PBEsol+D3(BJ) predicts that rhombohedral Cd4STe3 [R3m, #160] has a theoretical bandgap energy of 0.2 eV.
HSE06 predicts that cubic PbNi2Sc [Fm-3m, #225] has a theoretical bandgap energy of 0.0 eV.